DFT results

Compound & System & Functional & Remark & Weight of the assigned motion in the band [%] \\
\hline
α-cristobalite SiO2(101) surface with 4.9 single silanol groups per nm² & band of the Si-I stretch of I bonded to Si (mixed with the skeletal bend at SiH2 bonded to I and O; one mode per cell) at the reacting site before the step O-SiH2I* + H2O → O-SiH2(OH)* + HI (earlier: SiH2I2 binds at O-H and loses I as HI), slab model with a cell area of 1.6 nm² & r2SCAN+rVV10 & less sure, as it couples to atoms that were held & 69 \\